When CrPd14In (space group P4/mmm) is calculated with DFT (r2SCAN), the average net Bader charge per Cr atom is 1.04 e, the average net Bader charge per Pd atom is -0.14 e and the average net Bader charge per In atom is 0.90 e.
When Li2CdO2 (space group P-3m1) is calculated with DFT (r2SCAN), the average net Bader charge per Li atom is 0.88 e, the average net Bader charge per Cd atom is 1.18 e and the average net Bader charge per O atom is -1.47 e.